## Al5P2As2Sb [I-4m2]
PBE results
remark: doubtful
CBM effective mass: 0.45 m₀

## ordered Sc0.5Al0.5N [P3m1]
LDA results
lowest ω_opt(Γ) (< 0 if imaginary): 215.2 cm⁻¹

## In2PI [P3m1], at 4.5 GPa
PBE+D3(BJ) results
a: 3.973 Å
c: 22.29 Å
crystallographic density Dx: 6.335 g/cm^3
mean nearest-neighbour (NN) spacing: 2.811 Å
shortest In–neighbor distance in the first coordination shell: 2.455 Å
maximum first-shell In–neighbour separation r_max: 3.142 Å

## corundum-type In2S3
HSEsol results
calculated smallest direct gap: 1.335 eV
experiment: In2S3 (β, I41/amd): smallest direct gap 2.03 eV (300 K, optical)

## Hf2Nb2TiC5 [I4mm], at 8 GPa
PBEsol results
near-Fermi-level density of states (DOS, window half-width ≈ 0.2 eV): 0.275 states/eV per atom

## HfTaV4N6 [P3m1], (10-10) plane strained biaxially by -1.6%
r2SCAN results
near-Fermi-level density of states (DOS, window half-width ≈ 0.4 eV): 0.633 states/eV per atom
strain energy: 5.177 meV/atom
mean in-plane stress σ∥ (positive = tensile): -3.548 GPa

## RuCo3GeSi3 [R3]
r2SCAN results
near-Fermi-level density of states (DOS, window half-width ≈ 0.2 eV): 0.459 states/eV per atom
spin polarisation of the electronic states near the Fermi level: -38.73 %
highest spin moment of any atom: 0.620 Bohr magnetons

## La3Ge2N3O4 [Immm], on the lattice of La3Ti2N3O4
PBE results
mean nearest-neighbour (NN) spacing: 2.156 Å
average distance from the Ge site to its 5 nearest neighbors: 1.966 Å